First-principles data

Crystal, Symmetry, Method, Result
ClH4Na5, Immm, SOGGA, lowest optical phonon at the zone centre (negative if imaginary) -36.71 cm⁻¹; mean electronic relative permittivity 3.120; long-wavelength refractive index (mean over directions) 1.766
Y2RuZn2, I4/mmm, GGA-PBEsol, "elastic constant C44 32.98 GPa; Drude plasma energy (mean over directions) 4.524 eV; Drude plasma energy (in the basal plane) 3.961 eV; Drude plasma energy (along c) 5.479 eV; resistivity times mean free path, ρλ (mean over directions) 15.82 10⁻¹⁶ Ω m²; resistivity times mean free path, ρλ (in the basal plane) 21.65 10⁻¹⁶ Ω m²"
CuTiZr2, P4/mmm, LDA, density of states within about 0.2 eV of the Fermi level 0.744 states/eV per atom; mean Fermi velocity 3.164 10⁵ m/s
Al2AuMg4Pt3, C2, HISS, volume 17.7 Å³/atom